We ran r2SCAN meta-GGA on Ba6O5 [P4/mmm, #123] and found that its smallest principal plasma frequency ħω_p is 1.37 eV, its second-highest principal plasma energy divided by the highest is 1, its flat-surface absorptance averaged over the solar spectrum is 76 %, its plasmonic quality factor −ε_1/ε_2 at 1550 nm is 1.44, its R(1550 nm) is 53 % and its variation of reflectance R with polarisation at 1550 nm is 38 points. We ran r²SCAN+rVV10 on alpha-GeTe [R3m] (temperature: 300) and found that its r2SCAN-BTE phonon thermal conductivity at room temperature, maximised over all directions is 4.57 W/m-K, its isotopically pure average lattice thermal conductivity at room temperature (r2SCAN, BTE) is 4.05 W/m-K, its 4-phonon to total scattering rate ratio for heat-carrying modes (phonon BTE, r2SCAN, 300 K) is 15.1 %, its r2SCAN BTE mean free path Λ_50 at 50% thermal conductivity accumulation at room temperature is 13.6 nm, its a-axis lattice thermal conductivity at room temperature (r2SCAN, phonon BTE) is 4.57 W/m-K and its κ_lat,b (300 K, BTE, r2SCAN) is 4.57 W/m-K. In the lab, it shows a thermal conductivity of 7 W/(m K) (300 K). When MnCu2Te2 [R-3m, #166] is calculated with r²SCAN with the gap of HSE06, with independent particles, the k_film(193 nm) is 2.26 and the film refractive index at 193 nm is 2.27. When KNaGa2Te4 [C2/c] is calculated with r²SCAN+rVV10, the mass density is 4.43 g/cm3, the decomposition energy ΔE_d (compound minus competing phases) is 28 meV atom⁻¹ and the cohesive energy per atom is 3.00 eV atom⁻¹. We ran r²SCAN+U on V2Ti2CrO8 [P1, #1] and found that its largest site-resolved magnetic moment is 2.42 Bohr magnetons, its saturation magnetisation μ_0M_s is 0.00 T and its energy of the lowest non-ferromagnetic order relative to the ferromagnetic state is -17 meV per magnetic atom. When Cu16Li6Si7 [Fm-3m, #225] is calculated with r²SCAN, for the best-conducting or the mean polarisation (remark: above a zero of ε1 at 2.19 eV that is too damped to count), the lowest plasmon energy for the most conductive or the average polarisation is 15.83 eV. When Hg3Mg3Cs4Te8 [C2, #5] is calculated with r²SCAN+rVV10, the calculated E_g is 1.90 eV. When orthorhombic silver sulfocyanide(100) surface is calculated with r2SCAN meta-GGA, the surface energy σ is 0.11 J/m^2. We ran r2SCAN meta-GGA on Gd6Si3B [Amm2, #38] and found that its mass density is 7.40 g/cm3, its decomposition energy ΔE_d (compound minus competing phases) is 135 meV atom⁻¹, its cohesive energy per atom is 4.97 eV atom⁻¹ and its N(E_F) is 0.69 per eV per atom. When Ta4SrNa3O12 [Im-3, #204] is calculated with G0W0 from r²SCAN, the G0W0 band narrowing at the Fermi level (r2SCAN starting point) is 0.00 %, the r2SCAN+G0W0 occupied QP bandwidth is 0.46 eV and the Z(E_F) from r2SCAN-based G0W0 is 0.66. When Pt2Fe2O7 [C2/c, #15] is calculated with r²SCAN+U, the calculated smallest direct gap is 1.09 eV. We ran r²SCAN+rVV10 on NbZrMnK5O5F6 [P-421m, #113] and found that its E_f is -3.07 eV atom⁻¹.